DFT results

* Ni5Ir (space group Amm2): DFT-r2SCAN elastic constant (C11) 394 GPa, elastic constant (C12) 155 GPa, elastic constant (C13) 146 GPa, elastic constant (C22) 389 GPa, elastic constant (C23) 163 GPa, elastic constant (C33) 370 GPa
* Sr2Pd4Bi3Sb (space group P-4m2): r²SCAN+rVV10 reflectance (450 nm) 33 %, reflectance (550 nm) 44 %, reflectance (633 nm) 61 %, reflectance (650 nm) 62 %